Compound; Space group; Case; Method; Remark; Result; lab value
Cd2SSe; I212121; Sb substituting for S (site 1 of 2), 1 in 8; HSE06; -; theoretical E_gap (HOMO-LUMO) 0.000 eV; -
AgCd2InS4; I-42m; Al at the In position (Al_In), substitution level 1/5; HSE06; doubtful: it includes the strain energy of another functional's geometry; substitutional energy -1.33 eV; -
FeCr2S4; C2/m; (010) surface, 4.7 Å film; PBEsol+DMFT; -; "highest long-lived on-site d-electron moment in the paramagnetic (PM) phase 1.847 Bohr magnetons; largest instantaneous d-shell magnetic moment 2.569 Bohr magnetons; quasiparticle mass enhancement 2.750"; -
SbSeCl; -; 2D sheet; r2SCAN; -; electron affinity 4.75 eV; -
TiO2; P63/mmc; -; BEEF-vdW; doubtful: it includes the strain energy of another functional's geometry; E_form -3.05 eV atom⁻¹; TiO2 (rutile, P42/mnm): formation enthalpy -944 kJ/mol (298 K)
YbAu3 (100); Pmmn; 4.9 Å thin film; HSE06; -; theoretical band gap 0.00 eV; -
MnPdP; P31m; neutral P-on-Mn antisite, 27-atom cell; HISS; -; "density of states within about 0.4 eV of the Fermi energy 0.279 states/eV per atom; spin polarization near the Fermi level 10.78 %; total spin magnetic moment of the cell 28.3 Bohr magnetons; highest spin magnetic moment among all atomic sites 3.970 Bohr magnetons"; -
ZnWO4; P2/c; Sn substituting for W, 1 in 4; BEEF-vdW; -; "total spin magnetic moment of the cell 2 Bohr magnetons; highest spin magnetic moment among all atomic sites 0.592 Bohr magnetons"; -